Calculated properties

formula	symmetry	case	functional	work function [eV]
BaPtSn3	I4mm	(001) surface, ending in Ba over Sn	r2SCAN	2.12
Ba5Cr5O14(01-11) slab	P-3m1, #164	Ba-terminated, with Ba and O beneath	r2SCAN	1.76
Au3In	Pmmn	(100) surface, ending in Au3In over Au3In	r2SCAN	4.81
Li9Al4Sn5(10-11) slab	P-3m1, #164	terminated by a half-occupied layer of Sn, with Li beneath	r2SCAN	3.88
Y3IrCu2Al3(0001) slab	P-62m, #189	Cu2Al3-terminated, with Y3Ir beneath	r2SCAN	4.16
Cu3Sn(110) slab	Cmcm, #63	Cu-terminated, with Cu, Sn, Cu and Sn beneath	r2SCAN	4.45
Mg5AgIn4(001) slab	P4/mmm, #123	Mg-terminated, with In, Mg, In, Mg and Ag beneath	r2SCAN	3.87
Sr8Mn2FeN8	C2/m	(110) surface, ending in Sr over N	r2SCAN	2.15
shandite-type Ni3Sn2S2(0001) slab	-	S-terminated, with Ni3Sn beneath	r2SCAN	5.26
Ti3AuAl2(010) slab	Cmmm, #65	Ti-terminated, with Al beneath	r2SCAN	4.02
MgIn2Sn(100) slab	P4mm, #99	MgIn-terminated, with InSn beneath	r2SCAN	3.68
DyPdIn	P-62m	(11-20) surface, ending in Dy over 3 Pd	r2SCAN	3.74
Ta5S8(10-11) slab	P63/mmc, #194	terminated by a half-occupied layer of S, with 2 S and 4 Ta beneath	r2SCAN	4.50
YGe3	Cmcm	(131) surface, ending in 2 Ge over Ge	r2SCAN	3.89
YCo2In(100) slab	Pmma, #51	Co-terminated, with YCoIn beneath	r2SCAN	4.02
YFe4Ge2(110) slab	P42/mnm, #136	terminated by 2 Fe, with Fe2Ge beneath	r2SCAN	3.99
Ca2Co12P7(10-10) slab	P-6, #174	Co-terminated, with P and Ca beneath	r2SCAN	3.51
Hf5CN4(10-11) slab	R-3m, #166	terminated by a half-occupied layer of Hf, with N, Hf, N, Hf and C beneath	r2SCAN	3.69
Magnéli phase V9O17(1-11) slab	-	terminated by 2 O (out of VO3), with a half-occupied layer of O, VO (out of V2O), V, V2O, O, 2 O, O, VO2 (out of VO3) and V beneath	r2SCAN	5.47
La2Rh3Sn5(110) slab	Ibam, #72	Sn-terminated, with 2 Rh beneath	r2SCAN	4.29
Y3Ni6Ga2	Im-3m	(211) surface, ending in 2 Y over 2 Ni (out of 3 Ni) and 2 Ga	r2SCAN	3.40
Hf2Ga3(010) slab	Fdd2, #43	Hf-terminated, with Ga beneath	r2SCAN	3.30
AgInTeSe(10-11) slab	R3m, #160	Se-terminated, with In beneath	r²SCAN+rVV10	5.99
Sc3Mg4Al(011) slab	Immm, #71	terminated by a half-occupied layer of Mg, with Mg, Sc and Al beneath	r2SCAN	3.58